amorphous InGaZnO4, In atom (bonded to 5 O; 3.21 Å from the defect) at interstitial H (charge +1; as a hydroxyl; nearest metals In at 2.4 Å, In at 2.7 Å, Zn at 2.8 Å, Ga at 2.8 Å and In at 2.9 Å) by DFT (r2SCAN) (remark: such values missed their lab check, which had only other elements; a learned potential made the glass) -> ¹¹⁵In nuclear quadrupole coupling constant (C_Q) -210 MHz, η (EFG) 0.80
amorphous In-Ga-Zn-O (In:Ga:Zn = 4:1:1), In atom (bonded to 6 O; 2.11 Å from the defect) at an O vacancy (charge +2; the missing O was bonded to 3 In and 1 Ga; nearest metals Ga at 1.6 Å, In at 2.1 Å, In at 2.5 Å, In at 2.8 Å and In at 3.3 Å) by HSE06 on r²SCAN geometries (remark: such values missed their lab check, which had only other elements; a learned potential made the glass) -> ¹¹⁵In nuclear quadrupole coupling constant (C_Q) -119 MHz